{"compound": "CsRbS2", "space_group": "Pmmn, No. 59", "method": "r2SCAN+rVV10", "V/N [Å3/atom]": 38.9}
{"compound": "Zn2HfS4", "space_group": "P-3m1, No. 164", "method": "r2SCAN+rVV10", "V/N [Å3/atom]": 21.3}
{"compound": "Ba3AsO", "space_group": "Cmcm, No. 63", "method": "r2SCAN+rVV10", "V/N [Å3/atom]": 30.4}
{"compound": "AcBO3", "space_group": "P21/m, No. 11", "method": "r²SCAN", "V/N [Å3/atom]": 14.0}
{"compound": "Nb5B8O2", "space_group": "P-3m1, No. 164", "method": "r²SCAN", "V/N [Å3/atom]": 10.0}
{"compound": "Ge3Si2Te5", "space_group": "Cm", "method": "r2SCAN+D4", "V/N [Å3/atom]": 27.2}
{"compound": "La3Lu5Ni8", "space_group": "Pm-3m, No. 221", "method": "r²SCAN", "V/N [Å3/atom]": 19.2}
{"compound": "Rb2ZnSi2O6", "space_group": "C2221, No. 20", "method": "r²SCAN", "V/N [Å3/atom]": 15.1}